DFT results

NiAs-type titanium monoselenide, point defect Mn_Ti, site fraction 1/18
functional: HSE12s
remark: doubtful
total spin magnetic moment of the cell: 16.62 μ_B
highest spin moment of any atom: 4.442 μ_B

V2NbMoS8 in Imm2, Ti substituting for V, 1 in 4
functional: HSEsol
total spin magnetic moment of the cell: 3.002 μ_B
highest spin moment of any atom: 1.079 μ_B

HCrO2 in Cc, no. 9, neutral point defect Va_O (site 2 of 2), calculated in a cell of 32 atoms
functional: r2SCAN+rVV10
total spin magnetic moment of the cell: 0.000 μ_B
highest spin moment of any atom: 2.798 μ_B

cesium copper tribromide in I4/mmm, no. 139, neutral point defect Va_Br (site 2 of 2), calculated in a cell of 30 atoms
functional: r²SCAN
total spin magnetic moment of the cell: 1 μ_B
highest spin moment of any atom: 0.315 μ_B

ferroelectric lithium niobate, point defect Si_Li, site fraction 1/8
functional: GGA-PBEsol
remark: doubtful: the moment doesn't fit the electron count, so bands are partly filled on this k-mesh
total spin magnetic moment of the cell: 1.547 μ_B
highest spin moment of any atom: 0.135 μ_B

Ca3STe2 in P-3m1, no. 164, neutral point defect Li_i, calculated in a cell of 24 atoms
functional: HSE
remark: doubtful
total spin magnetic moment of the cell: 0.000 μ_B
highest spin moment of any atom: 0.000 μ_B

Y6NiSb2 in P-62m, no. 189, point defect Ta_Y (11-fold site), site fraction 1/18
functional: HSE
remark: doubtful
total spin magnetic moment of the cell: 8.448 μ_B

Na5CuO2S in P4/mmm, no. 123, point defect Mn_Cu, site fraction 1/4
functional: optB88-vdW
total spin magnetic moment of the cell: 4 μ_B
highest spin moment of any atom: 3.876 μ_B

A-type yttria in P-3m1, no. 164, point defect Ti_Y, site fraction 1/18
functional: r2SCAN+D3(BJ)
total spin magnetic moment of the cell: 1 μ_B
highest spin moment of any atom: 0.746 μ_B

silver chloride in R3m, no. 160, point defect S_Cl (site 2 of 4), site fraction 1/16
functional: HSE
remark: doubtful
total spin magnetic moment of the cell: 1 μ_B

ordered InCl0.25I0.75 in Cmmm, no. 65, point defect Pd_In (next to 1 Cl and 5 I), site fraction 1/16
functional: DD-r2SCANH
total spin magnetic moment of the cell: 1 μ_B
highest spin moment of any atom: 0.671 μ_B

Al2WO6 in P42/mnm, V substituting for W, 1 in 4
functional: LAK
remark: doubtful
total spin magnetic moment of the cell: 0.380 μ_B
highest spin moment of any atom: 0.089 μ_B

1T-hafnium disulfide, point defect Gd_Hf, site fraction 1/9
functional: HSE06+D3(BJ)
remark: doubtful
total spin magnetic moment of the cell: 6.25 μ_B
highest spin moment of any atom: 6.963 μ_B

SrPdF5 in C2/c, no. 15, point defect Ir_Pd, site fraction 1/4
functional: r²SCAN
total spin magnetic moment of the cell: 1 μ_B
highest spin moment of any atom: 0.373 μ_B

MnPtGe in P-6m2, no. 187, point defect Ag_Pt, site fraction 1/12
functional: GGA-PBEsol
remark: doubtful
total spin magnetic moment of the cell: 42.06 μ_B

H6AlO4Br in C2/c, no. 15, point defect Te_Br, site fraction 1/4
functional: r²SCAN
total spin magnetic moment of the cell: 1 μ_B
highest spin moment of any atom: 0.398 μ_B

HfZr2SSe5 in P3m1, no. 156, point defect As_Se (site 3 of 5), site fraction 1/20
functional: r2SCAN+D3(BJ)
remark: doubtful
total spin magnetic moment of the cell: 0.335 μ_B
highest spin moment of any atom: 0.057 μ_B

SrBi2ZrO6 in R3, Sn substituting for Bi (site 2 of 2), 1 in 8
functional: DFT-LDA
total spin magnetic moment of the cell: 0.999 μ_B
highest spin moment of any atom: 0.352 μ_B

Nb3Ni5Sb5 in C2, neutral Ni-on-Nb antisite (site 2 of 2), 26-atom cell
functional: N12
remark: doubtful
total spin magnetic moment of the cell: 0.003 μ_B
highest spin moment of any atom: 0.001 μ_B

ordered In0.375Ga0.625P in Cm, no. 8, point defect Si_Ga (site 2 of 5), site fraction 1/15
functional: r2SCAN+D3(BJ)
remark: doubtful: the moment doesn't fit the electron count, so bands are partly filled on this k-mesh
total spin magnetic moment of the cell: 0.518 μ_B
highest spin moment of any atom: 0.039 μ_B

Ga4BAs5 in R3m, no. 160, neutral point defect Va_As (site 3 of 5), calculated in a cell of 70 atoms
functional: GGA-PBEsol
remark: doubtful: the moment doesn't fit the electron count, so bands are partly filled on this k-mesh
total spin magnetic moment of the cell: 0.778 μ_B
highest spin moment of any atom: 0.121 μ_B

m-lanthanum niobate, point defect Lu_Nb, site fraction 1/4
functional: GGA-PBEsol
total spin magnetic moment of the cell: 2 μ_B
highest spin moment of any atom: 0.391 μ_B

tribarium silicate in I4/mcm, no. 140, point defect Cr_Si, site fraction 1/4
functional: GGA-PBEsol
total spin magnetic moment of the cell: 2 μ_B
highest spin moment of any atom: 1.474 μ_B

GdTaO4 in P2/c, Ti substituting for Gd, 1 in 4
functional: GGA-PBEsol
total spin magnetic moment of the cell: 22 μ_B
highest spin moment of any atom: 6.782 μ_B

sulphur trioxide in P2_1/c, no. 14, point defect Si_S, site fraction 1/8
functional: r2SCAN+rVV10
total spin magnetic moment of the cell: 2 μ_B
highest spin moment of any atom: 0.694 μ_B

Sc3MnAl3Si2 in P31m, Sb substituting for Si, 1 in 6
functional: optB88-vdW
remark: not the ground state; doubtful
total spin magnetic moment of the cell: 3.517 μ_B

Sc2In3Ga3N8 in P3m1, neutral In vacancy (site 1 of 3), 48-atom cell
functional: GGA-PBEsol
total spin magnetic moment of the cell: 3 μ_B
highest spin moment of any atom: 0.620 μ_B

ScVCr2O6 in R3, no. 146, neutral point defect H_i, calculated in a cell of 40 atoms
functional: r2SCAN+rVV10
total spin magnetic moment of the cell: 15 μ_B
highest spin moment of any atom: 2.515 μ_B

zircon-type yttrium orthovanadate, point defect Re_Y, site fraction 1/8
functional: mTASK
total spin magnetic moment of the cell: 4 μ_B
highest spin moment of any atom: 2.677 μ_B

LiCNS in Pnma, no. 62, neutral point defect C_S, calculated in a cell of 32 atoms
functional: PBEsol+D3(BJ)
total spin magnetic moment of the cell: 2.002 μ_B
highest spin moment of any atom: 0.621 μ_B

hexagonal perovskite Ba5Ta4O15, point defect Na_Ba (site 1 of 3), site fraction 1/5
functional: PBEsol+SOC
remark: doubtful
total spin magnetic moment of the cell: 0.532 μ_B
highest spin moment of any atom: 0.040 μ_B

cubic hafnium pyrovanadate in Pa-3, no. 205, point defect La_Hf, site fraction 1/4
functional: r²SCAN
total spin magnetic moment of the cell: 1 μ_B
highest spin moment of any atom: 0.052 μ_B